Crystal	Symmetry	Functional	Formation energy per atom [eV per atom]	experiment
Pb7ZnTi12O32	Cm	HSE06+D3	-2.55	-
KTlCO3	P-3m1, trigonal	r2SCAN+rVV10	-1.59	-
Mn2RuGe	I-4m2, tetragonal	DFT (r2SCAN)	-0.29	-
Fe2Al5	C2/m, monoclinic	DFT (r2SCAN)	-0.17	Fe2Al5 (Cmcm): formation enthalpy = -178 kJ/mol (298 K, reaction of elemental powders, possibly incomplete, DSC reaction synthesis)
Pd8As2Te	C2/m	DFT (r2SCAN)	-0.34	-
Ta2W5	R-3m, rhombohedral	DFT (LDA)	-0.10	-
AgAl31O48	R3, rhombohedral	DFT (r2SCAN)	-3.18	-
LaNiI	P-3m1	r2SCAN+rVV10	-0.96	-